DFT results

LDA predicts that a neutral silicon monovacancy (V(Si)) (next to 2 Ge, 2 Mo, 6 Ru and 4 Si) in Mo2Ru3Si3Ge2 (space group P2/m, no. 10) (30-atom cell, μ_i = μ_i(pure element)) (remark: doubtful: it includes the strain energy of another functional's geometry) has a formation energy of 2.09 eV.